When one impact of a neutral 14.3 eV Xe atom on pristine Pt(111) (target at 0 K, bombarded at 45° to the normal, line of incidence 1.61 and 1.20 Å from two Pt atoms in the top surface plane, depth zero at the highest host atom, negative on the vacuum side) is calculated with r2SCAN molecular dynamics (remark: one trajectory, not a mean), the change in potential energy ΔU at t = 320.8 fs is 1.97 eV. We ran r2SCAN molecular dynamics on one impact of a neutral 15 eV He atom on pristine W(100) (0° off-normal, 0 K slab, initial line of flight 1.18 and 1.79 Å from two W atoms of the top layer, depth z positive into the slab from the outermost host atom) (remark: one trajectory, not a mean) and found that its change in potential energy ΔU at t = 95.6 fs is 0.85 eV. We ran r2SCAN molecular dynamics on the recoil ejection of Cl from the surface of Si(100)-(2×1), with one OH and one H on each dimer, and every OH on the same side of the row, then modified (OH replaced by Cl: 1.7 per nm²) (kick along the outward normal to the Cl atom, which has 1 Cl-Si bond to the surface and lies 0.10 Å below the highest atom, 1.18 nm² cell at 0 K, one trajectory after a recoil of 5.115 eV) and found that its change in potential energy ΔU at t = 10.3 fs is 0.85 eV, its change in potential energy ΔU at t = 22.3 fs is 1.94 eV, its change in potential energy ΔU at t = 34.3 fs is 2.74 eV, its change in potential energy ΔU at t = 50.8 fs is 3.47 eV and its change in potential energy ΔU at t = 70.3 fs is 3.82 eV.